DFT results

PBEsol ΔSCF on r2SCAN+rVV10 geometries gives a surface W atom (bonded to 10 W, and to W of the adsorbate; level with the adsorbate-free surface's top heavy atom) beside reacted WCl5 (split into Cl3W (on W) and 2 × Cl (on W)) on bare (110)-oriented tungsten surface (coverage 0.88 per nm²) (remark: its lab check passed, but had no case like this; other products may be lower) a binding energy of the W 4f7/2 photoemission line (zero at the Fermi level, calibrated using one measured line) of 31.00 eV and a W 4f7/2 binding energy shift relative to the substrate peak of -0.40 eV.